Calculated properties

We ran r2SCAN on Y₁₀Sn₃Sb₃ in P6̄2m, no. 189 (remark: metallic, and in good metals electrons carry most of the heat) and found that its ratio of bulk to shear moduli (K/G) is 1.52, its speed of longitudinal sound waves is 4.64 km/s, its transverse elastic wave velocity vt is 2.74 km/s, its mean sound speed is 3.04 km/s, its Debye characteristic temperature is 298 K and its minimum lattice thermal conductivity is 0.61 W m⁻¹ K⁻¹.

We ran r2SCAN on YNi₃Sn₂ in P6̄2m, no. 189 (remark: metallic, and in good metals electrons carry most of the heat) and found that its ratio of bulk to shear moduli (K/G) is 2.91, its speed of longitudinal sound waves is 4.59 km/s, its transverse elastic wave velocity vt is 2.23 km/s, its mean sound speed is 2.50 km/s, its Debye characteristic temperature is 289 K and its minimum lattice thermal conductivity is 0.75 W m⁻¹ K⁻¹.

We ran r2SCAN on PrAlGe in I4₁md, no. 109 (remark: metallic, and in good metals electrons carry most of the heat) and found that its ratio of bulk to shear moduli (K/G) is 1.41, its speed of longitudinal sound waves is 5.18 km/s, its transverse elastic wave velocity vt is 3.13 km/s, its mean sound speed is 3.46 km/s, its Debye characteristic temperature is 364 K and its minimum lattice thermal conductivity is 0.79 W m⁻¹ K⁻¹.

When VW3P8 in Cm is calculated with r2SCAN (remark: metallic, and in good metals electrons carry most of the heat), the ratio of bulk to shear moduli (K/G) is 1.45, the speed of longitudinal sound waves is 6.60 km/s, the transverse elastic wave velocity vt is 3.95 km/s, the mean sound speed is 4.38 km/s, the Debye characteristic temperature is 535 K and the minimum lattice thermal conductivity is 1.4 W m⁻¹ K⁻¹.

We ran r2SCAN on ScNiGe₂ in Immm, no. 71 (remark: metallic, and in good metals electrons carry most of the heat) and found that its ratio of bulk to shear moduli (K/G) is 2.20, its speed of longitudinal sound waves is 5.46 km/s, its transverse elastic wave velocity vt is 2.91 km/s, its mean sound speed is 3.25 km/s, its Debye characteristic temperature is 383 K and its minimum lattice thermal conductivity is 0.98 W m⁻¹ K⁻¹.

We ran r2SCAN+rVV10 on Rb₄Fe₂S₅ in P1̄, no. 2 and found that its ratio of bulk to shear moduli (K/G) is 2.23, its speed of longitudinal sound waves is 3.19 km/s, its transverse elastic wave velocity vt is 1.69 km/s, its mean sound speed is 1.89 km/s, its Debye characteristic temperature is 185 K and its minimum lattice thermal conductivity is 0.39 W m⁻¹ K⁻¹.

We ran r2SCAN on Y₄Ga₂Sn₅ in P2/m, no. 10 (remark: metallic, and in good metals electrons carry most of the heat) and found that its ratio of bulk to shear moduli (K/G) is 1.57, its speed of longitudinal sound waves is 4.40 km/s, its transverse elastic wave velocity vt is 2.58 km/s, its mean sound speed is 2.86 km/s, its Debye characteristic temperature is 291 K and its minimum lattice thermal conductivity is 0.62 W m⁻¹ K⁻¹.

We ran r2SCAN on Pd₉AgBi₂ in P4/mmm, no. 123 (remark: metallic, and in good metals electrons carry most of the heat) and found that its ratio of bulk to shear moduli (K/G) is 3.75, its speed of longitudinal sound waves is 4.02 km/s, its transverse elastic wave velocity vt is 1.78 km/s, its mean sound speed is 2.01 km/s, its Debye characteristic temperature is 235 K and its minimum lattice thermal conductivity is 0.65 W m⁻¹ K⁻¹.

We ran r2SCAN on YbRu3B2 in P6/mmm (remark: metallic, and in good metals electrons carry most of the heat) and found that its ratio of bulk to shear moduli (K/G) is 2.29, its speed of longitudinal sound waves is 5.83 km/s, its transverse elastic wave velocity vt is 3.06 km/s, its mean sound speed is 3.42 km/s, its Debye characteristic temperature is 434 K and its minimum lattice thermal conductivity is 1.2 W m⁻¹ K⁻¹.

We ran r2SCAN+rVV10 on AgPSe₂ in P2₁2₁2₁, no. 19 and found that its ratio of bulk to shear moduli (K/G) is 1.16, its speed of longitudinal sound waves is 1.82 km/s, its transverse elastic wave velocity vt is 1.15 km/s, its mean sound speed is 1.27 km/s, its Debye characteristic temperature is 128 K and its minimum lattice thermal conductivity is 0.27 W m⁻¹ K⁻¹.

We ran r2SCAN on PrCdTl in P63/mmc (remark: metallic, and in good metals electrons carry most of the heat) and found that its ratio of bulk to shear moduli (K/G) is 1.67, its speed of longitudinal sound waves is 3.35 km/s, its transverse elastic wave velocity vt is 1.93 km/s, its mean sound speed is 2.15 km/s, its Debye characteristic temperature is 212 K and its minimum lattice thermal conductivity is 0.44 W m⁻¹ K⁻¹.

We ran r2SCAN on PdAu8 in I4/mmm (remark: metallic, and in good metals electrons carry most of the heat) and found that its ratio of bulk to shear moduli (K/G) is 6.19, its speed of longitudinal sound waves is 3.27 km/s, its transverse elastic wave velocity vt is 1.19 km/s, its mean sound speed is 1.35 km/s, its Debye characteristic temperature is 156 K and its minimum lattice thermal conductivity is 0.47 W m⁻¹ K⁻¹.

We ran r2SCAN on LaMgRu in C2/m, no. 12 (remark: metallic, and in good metals electrons carry most of the heat) and found that its ratio of bulk to shear moduli (K/G) is 2.39, its speed of longitudinal sound waves is 3.88 km/s, its transverse elastic wave velocity vt is 2.01 km/s, its mean sound speed is 2.25 km/s, its Debye characteristic temperature is 235 K and its minimum lattice thermal conductivity is 0.54 W m⁻¹ K⁻¹.

We ran r2SCAN on Ag2Zn(CO3)2 in R-3 and found that its ratio of bulk to shear moduli (K/G) is 4.88, its speed of longitudinal sound waves is 4.80 km/s, its transverse elastic wave velocity vt is 1.93 km/s, its mean sound speed is 2.18 km/s, its Debye characteristic temperature is 291 K and its minimum lattice thermal conductivity is 0.97 W m⁻¹ K⁻¹.

When PdAg₄Au₇ in P1̄, no. 2 is calculated with r2SCAN (remark: metallic, and in good metals electrons carry most of the heat), the ratio of bulk to shear moduli (K/G) is 4.54, the speed of longitudinal sound waves is 3.41 km/s, the transverse elastic wave velocity vt is 1.40 km/s, the mean sound speed is 1.59 km/s, the Debye characteristic temperature is 183 K and the minimum lattice thermal conductivity is 0.52 W m⁻¹ K⁻¹.

We ran r2SCAN+U on CoAs2O4 in P42/m and found that its ratio of bulk to shear moduli (K/G) is 2.45, its speed of longitudinal sound waves is 4.71 km/s, its transverse elastic wave velocity vt is 2.42 km/s, its mean sound speed is 2.71 km/s, its Debye characteristic temperature is 333 K and its minimum lattice thermal conductivity is 0.91 W m⁻¹ K⁻¹.

We ran r2SCAN on ZrAu₄Zn₃ in R3̄m, no. 166 (remark: metallic, and in good metals electrons carry most of the heat) and found that its ratio of bulk to shear moduli (K/G) is 4.38, its speed of longitudinal sound waves is 3.59 km/s, its transverse elastic wave velocity vt is 1.50 km/s, its mean sound speed is 1.70 km/s, its Debye characteristic temperature is 197 K and its minimum lattice thermal conductivity is 0.56 W m⁻¹ K⁻¹.

When nickel titanate in R3c, no. 161 is calculated with r2SCAN+U, the ratio of bulk to shear moduli (K/G) is 2.33, the speed of longitudinal sound waves is 7.84 km/s, the transverse elastic wave velocity vt is 4.09 km/s, the mean sound speed is 4.58 km/s, the Debye characteristic temperature is 630 K and the minimum lattice thermal conductivity is 1.9 W m⁻¹ K⁻¹.

We ran r2SCAN on potassium calcium fluoride in Pnma, no. 62 and found that its ratio of bulk to shear moduli (K/G) is 2.18, its speed of longitudinal sound waves is 5.58 km/s, its transverse elastic wave velocity vt is 2.98 km/s, its mean sound speed is 3.32 km/s, its Debye characteristic temperature is 388 K and its minimum lattice thermal conductivity is 0.99 W m⁻¹ K⁻¹.

When Sc₈C₃NSe₃ in R3̄m, no. 166 is calculated with r2SCAN (remark: metallic, and in good metals electrons carry most of the heat), the ratio of bulk to shear moduli (K/G) is 1.40, the speed of longitudinal sound waves is 7.25 km/s, the transverse elastic wave velocity vt is 4.38 km/s, the mean sound speed is 4.85 km/s, the Debye characteristic temperature is 565 K and the minimum lattice thermal conductivity is 1.4 W m⁻¹ K⁻¹.

We ran r2SCAN+U on Mn₂P₅O₁₆ in P2/c, no. 13 and found that its ratio of bulk to shear moduli (K/G) is 1.27, its speed of longitudinal sound waves is 5.97 km/s, its transverse elastic wave velocity vt is 3.70 km/s, its mean sound speed is 4.08 km/s, its Debye characteristic temperature is 513 K and its minimum lattice thermal conductivity is 1.3 W m⁻¹ K⁻¹.

We ran r2SCAN on TiVCo in Cmcm, no. 63 (remark: metallic, and in good metals electrons carry most of the heat) and found that its ratio of bulk to shear moduli (K/G) is 2.16, its speed of longitudinal sound waves is 6.47 km/s, its transverse elastic wave velocity vt is 3.46 km/s, its mean sound speed is 3.87 km/s, its Debye characteristic temperature is 486 K and its minimum lattice thermal conductivity is 1.3 W m⁻¹ K⁻¹.

We ran r2SCAN on AlZrSbO₆ in P4₂nm, no. 102 and found that its ratio of bulk to shear moduli (K/G) is 1.89, its speed of longitudinal sound waves is 8.11 km/s, its transverse elastic wave velocity vt is 4.52 km/s, its mean sound speed is 5.03 km/s, its Debye characteristic temperature is 671 K and its minimum lattice thermal conductivity is 1.9 W m⁻¹ K⁻¹.

We ran r2SCAN+rVV10 on Rb2NaIrBr6 in P-3m1 and found that its ratio of bulk to shear moduli (K/G) is 2.32, its speed of longitudinal sound waves is 2.06 km/s, its transverse elastic wave velocity vt is 1.08 km/s, its mean sound speed is 1.20 km/s, its Debye characteristic temperature is 113 K and its minimum lattice thermal conductivity is 0.23 W m⁻¹ K⁻¹.

We ran r2SCAN on CaAu₂ZnGa₂ in P3̄m1, no. 164 (remark: metallic, and in good metals electrons carry most of the heat) and found that its ratio of bulk to shear moduli (K/G) is 3.26, its speed of longitudinal sound waves is 3.47 km/s, its transverse elastic wave velocity vt is 1.62 km/s, its mean sound speed is 1.82 km/s, its Debye characteristic temperature is 202 K and its minimum lattice thermal conductivity is 0.52 W m⁻¹ K⁻¹.

When Sr₅IrSnN₂ in P4/mmm, no. 123 is calculated with r2SCAN+rVV10 (remark: metallic, and in good metals electrons carry most of the heat), the ratio of bulk to shear moduli (K/G) is 1.72, the speed of longitudinal sound waves is 4.23 km/s, the transverse elastic wave velocity vt is 2.42 km/s, the mean sound speed is 2.69 km/s, the Debye characteristic temperature is 265 K and the minimum lattice thermal conductivity is 0.55 W m⁻¹ K⁻¹.

When Rh₂ZnIn₂ in Immm, no. 71 is calculated with r2SCAN (remark: metallic, and in good metals electrons carry most of the heat), the ratio of bulk to shear moduli (K/G) is 2.57, the speed of longitudinal sound waves is 4.67 km/s, the transverse elastic wave velocity vt is 2.36 km/s, the mean sound speed is 2.65 km/s, the Debye characteristic temperature is 305 K and the minimum lattice thermal conductivity is 0.78 W m⁻¹ K⁻¹.

We ran r2SCAN+rVV10 on gallium(III) sulfide in Cm, no. 8 and found that its ratio of bulk to shear moduli (K/G) is 1.56, its speed of longitudinal sound waves is 4.02 km/s, its transverse elastic wave velocity vt is 2.36 km/s, its mean sound speed is 2.62 km/s, its Debye characteristic temperature is 272 K and its minimum lattice thermal conductivity is 0.59 W m⁻¹ K⁻¹.

We ran r2SCAN+U on Gd4Mo4O11 in Pbam and found that its ratio of bulk to shear moduli (K/G) is 2.26, its speed of longitudinal sound waves is 5.24 km/s, its transverse elastic wave velocity vt is 2.77 km/s, its mean sound speed is 3.09 km/s, its Debye characteristic temperature is 386 K and its minimum lattice thermal conductivity is 1.1 W m⁻¹ K⁻¹.

When NaHg₂O₂I in P6₂22, no. 180 is calculated with r2SCAN, the ratio of bulk to shear moduli (K/G) is 3.11, the speed of longitudinal sound waves is 2.71 km/s, the transverse elastic wave velocity vt is 1.29 km/s, the mean sound speed is 1.45 km/s, the Debye characteristic temperature is 154 K and the minimum lattice thermal conductivity is 0.38 W m⁻¹ K⁻¹.

We ran r2SCAN+U on MgCrF₆ in R3̄, no. 148 and found that its ratio of bulk to shear moduli (K/G) is 0.78, its speed of longitudinal sound waves is 4.82 km/s, its transverse elastic wave velocity vt is 3.31 km/s, its mean sound speed is 3.61 km/s, its Debye characteristic temperature is 469 K and its minimum lattice thermal conductivity is 1.2 W m⁻¹ K⁻¹.

We ran r2SCAN+rVV10 on Ba₄MnP₄ in P4₂/nmc, no. 137 (remark: metallic, and in good metals electrons carry most of the heat) and found that its ratio of bulk to shear moduli (K/G) is 2.48, its speed of longitudinal sound waves is 3.88 km/s, its transverse elastic wave velocity vt is 1.98 km/s, its mean sound speed is 2.22 km/s, its Debye characteristic temperature is 211 K and its minimum lattice thermal conductivity is 0.44 W m⁻¹ K⁻¹.